With r2SCAN, we obtain for NaLaP2O7 (Pnma) (remark: has imaginary modes; without LO-TO splitting) a highest Γ-point phonon frequency of 1228 cm^-1.